First-principles data

When neutral Ni on the Cu site (NiCu) (next to 4 Al, 6 Cu and 2 Ni) in NiCu5Al2 (P4/mmm, #123) (32-atom cell, from the pure elements) is calculated with DFT (PBEsol), the energy of formation is -0.27 eV.